## orthorhombic C₅H₄N₂O₂ (No. 62)
r²SCAN+rVV10 results
C 2p orbital occupancy per atom: 2.5
occupied C 2p band centre relative to the VBM: -5.28 eV
H 1s orbital occupancy per atom: 0.6
occupied H 1s band centre relative to the VBM: -6.05 eV
O 2p orbital occupancy per atom: 4.7
occupied O 2p band centre relative to the VBM: -3.47 eV